Calculated properties

Task: estimate the hybrid DFT (HSE06) result for monoclinic Ba2 Hg1 O6 Te1 in C2/m.
Answer: computed minimum vertical gap between the valence and conduction bands 2.49 eV and computed band gap including spin-orbit coupling 2.04 eV